DFT results

1. CuZn2GaS4 [I-42m], holes: HSE06 with spin–orbit coupling absolute Seebeck coefficient S(T = 300 K) at doping level N = 1e+18 cm⁻³ 560 μV K⁻¹, absolute Seebeck coefficient S(T = 300 K) at doping level N = 1e+19 cm⁻³ 367 μV K⁻¹, absolute Seebeck coefficient S(T = 300 K) at doping level N = 1e+20 cm⁻³ 203 μV K⁻¹, absolute Seebeck coefficient S(T = 300 K) at doping level N = 1e+21 cm⁻³ 77 μV K⁻¹
2. BaMo2O5(SeO3)2 [Cmc2_1, no. 36], electrons as charge carriers: r²SCAN with spin–orbit coupling absolute Seebeck coefficient S(T = 300 K) at doping level N = 1e+18 cm⁻³ -638 μV K⁻¹, absolute Seebeck coefficient S(T = 300 K) at doping level N = 1e+19 cm⁻³ -440 μV K⁻¹, absolute Seebeck coefficient S(T = 300 K) at doping level N = 1e+20 cm⁻³ -245 μV K⁻¹, absolute Seebeck coefficient S(T = 300 K) at doping level N = 1e+21 cm⁻³ -74 μV K⁻¹
3. K2CdCr2O8·2H2O [P-1, no. 2], holes: HSE06 with spin–orbit coupling absolute Seebeck coefficient S(T = 300 K) at doping level N = 1e+18 cm⁻³ 630 μV K⁻¹, absolute Seebeck coefficient S(T = 300 K) at doping level N = 1e+19 cm⁻³ 432 μV K⁻¹, absolute Seebeck coefficient S(T = 300 K) at doping level N = 1e+20 cm⁻³ 240 μV K⁻¹, absolute Seebeck coefficient S(T = 300 K) at doping level N = 1e+21 cm⁻³ 82 μV K⁻¹
4. Ca3SeS2 [P-3m1, no. 164], electrons as charge carriers: r²SCAN with spin–orbit coupling absolute Seebeck coefficient S(T = 300 K) at doping level N = 1e+18 cm⁻³ -501 μV K⁻¹, absolute Seebeck coefficient S(T = 300 K) at doping level N = 1e+19 cm⁻³ -305 μV K⁻¹, absolute Seebeck coefficient S(T = 300 K) at doping level N = 1e+20 cm⁻³ -129 μV K⁻¹, absolute Seebeck coefficient S(T = 300 K) at doping level N = 1e+21 cm⁻³ -33 μV K⁻¹
5. TiCoRuAl [F-43m], holes: r²SCAN with spin–orbit coupling (remark: The undoped crystal's own electrons and holes change the coefficient by 10 μV/K or more up to 10¹⁹ per cm³ at 300 K, up to 10²⁰ at 600 K and up to 10²⁰ at 900 K, and the second set's often at heavier doping and lower temperature too. Those values hang on the gap, and on giving electrons and holes the same relaxation time. HSE06 gives these bands a gap of 0.80 eV) absolute Seebeck coefficient S(T = 300 K) at doping level N = 1e+18 cm⁻³ 36 μV K⁻¹, absolute Seebeck coefficient S(T = 300 K) at doping level N = 1e+19 cm⁻³ 210 μV K⁻¹, absolute Seebeck coefficient S(T = 300 K) at doping level N = 1e+20 cm⁻³ 109 μV K⁻¹, absolute Seebeck coefficient S(T = 300 K) at doping level N = 1e+21 cm⁻³ 29 μV K⁻¹
6. strontium ye'elimite (Sr4Al6O12(SO4)) [I-43m, no. 217], electrons as charge carriers: HSE06 with spin–orbit coupling absolute Seebeck coefficient S(T = 300 K) at doping level N = 1e+18 cm⁻³ -405 μV K⁻¹, absolute Seebeck coefficient S(T = 300 K) at doping level N = 1e+19 cm⁻³ -214 μV K⁻¹, absolute Seebeck coefficient S(T = 300 K) at doping level N = 1e+20 cm⁻³ -69 μV K⁻¹
7. ZnGaAlTe3Se [P1, no. 1], holes: HSE06 with spin–orbit coupling absolute Seebeck coefficient S(T = 300 K) at doping level N = 1e+18 cm⁻³ 407 μV K⁻¹, absolute Seebeck coefficient S(T = 300 K) at doping level N = 1e+19 cm⁻³ 222 μV K⁻¹, absolute Seebeck coefficient S(T = 300 K) at doping level N = 1e+20 cm⁻³ 103 μV K⁻¹, absolute Seebeck coefficient S(T = 300 K) at doping level N = 1e+21 cm⁻³ 45 μV K⁻¹
8. BaTi4(PO4)6 [R-3], holes: HSE06 with spin–orbit coupling (remark: The holes are so heavy that they may hop rather than move in bands, which the calculation assumes) absolute Seebeck coefficient S(T = 300 K) at doping level N = 1e+18 cm⁻³ 773 μV K⁻¹, absolute Seebeck coefficient S(T = 300 K) at doping level N = 1e+19 cm⁻³ 575 μV K⁻¹, absolute Seebeck coefficient S(T = 300 K) at doping level N = 1e+20 cm⁻³ 376 μV K⁻¹, absolute Seebeck coefficient S(T = 300 K) at doping level N = 1e+21 cm⁻³ 176 μV K⁻¹
9. NaBaIrH6 [F-43m, no. 216], holes: r²SCAN with spin–orbit coupling (remark: The holes are so heavy that they may hop rather than move in bands, which the calculation assumes) absolute Seebeck coefficient S(T = 300 K) at doping level N = 1e+18 cm⁻³ 805 μV K⁻¹, absolute Seebeck coefficient S(T = 300 K) at doping level N = 1e+19 cm⁻³ 606 μV K⁻¹, absolute Seebeck coefficient S(T = 300 K) at doping level N = 1e+20 cm⁻³ 408 μV K⁻¹, absolute Seebeck coefficient S(T = 300 K) at doping level N = 1e+21 cm⁻³ 209 μV K⁻¹
10. Ge2As2Se5 [P-3m1], holes: r²SCAN with spin–orbit coupling (remark: The undoped crystal's own electrons and holes change the coefficient by 10 μV/K or more up to 10¹⁹ per cm³ at 600 K and up to 10¹⁹ at 900 K, and the second set's often at heavier doping and lower temperature too. Those values hang on the gap, and on giving electrons and holes the same relaxation time. r2SCAN usually makes a gap too narrow. HSE06 gives these bands a gap of 0.70 eV) absolute Seebeck coefficient S(T = 300 K) at doping level N = 1e+18 cm⁻³ 556 μV K⁻¹, absolute Seebeck coefficient S(T = 300 K) at doping level N = 1e+19 cm⁻³ 360 μV K⁻¹, absolute Seebeck coefficient S(T = 300 K) at doping level N = 1e+20 cm⁻³ 182 μV K⁻¹, absolute Seebeck coefficient S(T = 300 K) at doping level N = 1e+21 cm⁻³ 58 μV K⁻¹
11. Sr(OH)Cl·4H2O [P-1, no. 2], holes: r²SCAN with spin–orbit coupling (remark: The holes are so heavy that they may hop rather than move in bands, which the calculation assumes) absolute Seebeck coefficient S(T = 300 K) at doping level N = 1e+18 cm⁻³ 774 μV K⁻¹, absolute Seebeck coefficient S(T = 300 K) at doping level N = 1e+19 cm⁻³ 575 μV K⁻¹, absolute Seebeck coefficient S(T = 300 K) at doping level N = 1e+20 cm⁻³ 376 μV K⁻¹, absolute Seebeck coefficient S(T = 300 K) at doping level N = 1e+21 cm⁻³ 172 μV K⁻¹
12. Mg3Cu2Zn2P4 [P-3m1, no. 164], holes: HSE06 with spin–orbit coupling absolute Seebeck coefficient S(T = 300 K) at doping level N = 1e+18 cm⁻³ 77 μV K⁻¹, absolute Seebeck coefficient S(T = 300 K) at doping level N = 1e+19 cm⁻³ 246 μV K⁻¹, absolute Seebeck coefficient S(T = 300 K) at doping level N = 1e+20 cm⁻³ 104 μV K⁻¹
13. Cs2S2 [Immm], electrons: HSE06 with spin–orbit coupling absolute Seebeck coefficient S(T = 300 K) at doping level N = 1e+18 cm⁻³ -495 μV K⁻¹, absolute Seebeck coefficient S(T = 300 K) at doping level N = 1e+19 cm⁻³ -299 μV K⁻¹, absolute Seebeck coefficient S(T = 300 K) at doping level N = 1e+20 cm⁻³ -125 μV K⁻¹, absolute Seebeck coefficient S(T = 300 K) at doping level N = 1e+21 cm⁻³ -32 μV K⁻¹
14. AgScS2 [P-3m1], holes: HSE06 with spin–orbit coupling absolute Seebeck coefficient S(T = 300 K) at doping level N = 1e+18 cm⁻³ 470 μV K⁻¹, absolute Seebeck coefficient S(T = 300 K) at doping level N = 1e+19 cm⁻³ 283 μV K⁻¹, absolute Seebeck coefficient S(T = 300 K) at doping level N = 1e+20 cm⁻³ 152 μV K⁻¹, absolute Seebeck coefficient S(T = 300 K) at doping level N = 1e+21 cm⁻³ 88 μV K⁻¹
15. Be2Ge2AsP3 [C2, no. 5], holes: HSE06 with spin–orbit coupling absolute Seebeck coefficient S(T = 300 K) at doping level N = 1e+18 cm⁻³ 428 μV K⁻¹, absolute Seebeck coefficient S(T = 300 K) at doping level N = 1e+19 cm⁻³ 248 μV K⁻¹, absolute Seebeck coefficient S(T = 300 K) at doping level N = 1e+20 cm⁻³ 115 μV K⁻¹, absolute Seebeck coefficient S(T = 300 K) at doping level N = 1e+21 cm⁻³ 38 μV K⁻¹
16. Ag2AlBSe4 [I-4, no. 82], electrons as charge carriers: HSE06 with spin–orbit coupling absolute Seebeck coefficient S(T = 300 K) at doping level N = 1e+18 cm⁻³ -262 μV K⁻¹, absolute Seebeck coefficient S(T = 300 K) at doping level N = 1e+19 cm⁻³ -99 μV K⁻¹, absolute Seebeck coefficient S(T = 300 K) at doping level N = 1e+20 cm⁻³ -26 μV K⁻¹